Simulation summary

Compound, System, Functional, Remark, Result
"dehydrated a-SiO2 surface carrying free OH groups (1.4 per nm²) alongside strained, exposed Si atoms", "N atom (bonded to 2 C and Hf; one of 2 alike) of intact adsorbed Hf(NEtMe)4, areal coverage of 0.69 per square nanometer", r2SCAN ΔSCF on r2SCAN+rVV10 geometries, "not checked against measurements; one small patch, and a learned potential made the glass; the surface is metastable, as it has a lower form; at best metastable, as a reacted form is lower", EB(N 1s) − EB(N 1s of N bonded to 2 C and one Hf in gaseous TEMAH) 0.29 eV; N 1s initial-state shift vs. N bonded to 2 C and Hf in TEMAHf vapor 0.91 eV; N 1s final-state shift vs. N bonded to 2 C and Hf in TEMAHf vapor -0.62 eV
bare Mo(110), "N atom (in C6H18HfN3; bonded to 2 C and Hf, and to Mo of the surface; one of 2 alike) of the adsorbed product of the step Hf(NMe2)4 → Hf(NMe2)3* + NMe2*, coverage 0.89 per nm²", r2SCAN ΔSCF on r2SCAN+rVV10 geometries, not checked against measurements; the product may have lower forms, "N 1s core-level shift (CLS) referenced to N with 2 C and one Hf as neighbors in the free Hf(NMe2)4 molecule, with the adsorbate-free substrate's work function added 0.34 eV; initial-state N 1s binding-energy shift vs. N bound to 2 C and Hf in gas-phase TDMAH, after adding the adsorbate-free substrate's work function 2.56 eV; final-state (screening) part of the N 1s shift (relative to N bonded to 2 C and Hf in gaseous Hf(NMe2)4, after adding the adsorbate-free surface's work function) -2.22 eV"